- pristine α-Al₂O₃(0001), surface Al atom (bonded to 5 O; 1.5 Å below the adsorbate-free surface's top heavy atom) beside intact adsorbed MoF6, coverage = 0.73/nm2: r2SCAN+rVV10 (remark: partly dissociated, with a bond stretched by over 18%; at best metastable, as a reacted form is lower; a bond of the surface opens) shortest bond length Al-O 1.79 Å, longest bond length Al-O 1.90 Å